- PbMg16Cd7Te8Se16 in Pm: HSEsol theoretical band gap 1.96 eV